{"compound": "TiC", "space_group": "Fm-3m", "system": "Fe diffusing by the vacancy mechanism, substituting for C, as a complex with a vacant C site", "method": "PBEsol on r²SCAN geometries", "magnetic moment of Fe at the transition state [μB]": 0}